Computed values

When HfCrSi [Pnma] is calculated with LDA, the magnetization M is 0.00 μB/atom.
When Zn6Ni7Ge2 [Fd-3m] is calculated with r2SCAN, the E_form is -0.23 eV per atom.
We ran r2SCAN on YTaRu2 [P4/mmm] and found that its V/N is 17.6 Å³ per atom.
We ran the Bethe-Salpeter equation (on r2SCAN's bands) on ordered Sr0.5Ca0.5TiGeO5 [P21] and found that its S1 exciton binding energy (BSE) is 1.049 eV, its singlet–triplet energy gap ΔEST is 137.3 meV, its f_osc (first bright exciton, optimal polarization) is 4.5 per nm³, its total oscillator strength per unit volume of the lowest-energy bright exciton is 1.50 per nm³, its energy spacing from the lowest singlet exciton (S1) to the first nondark one is 0.000 meV and its energy of the first bright exciton relative to the lowest singlet exciton is 162 meV.
We ran r2SCAN+rVV10 on ordered Mg0.25Zn0.75Te [P-43m] and found that its density is 5.16 g cm⁻³, its formation energy with respect to competing phases is 17 meV atom⁻¹ and its cohesive energy Ec is 2.75 eV per atom.
We ran r2SCAN on HgY3Se2 [Immm] and found that its modulus of elasticity in shear is 40 GPa and its Young's modulus is 101 GPa.
We ran r2SCAN+U on NiSrO2 [Cmcm] and found that its density is 5.35 g cm⁻³ and its formation energy with respect to competing phases is 111 meV atom⁻¹.
When chalcopyrite AlCuS2 [I-42d] is calculated with r2SCAN, the E_form is -0.98 eV per atom.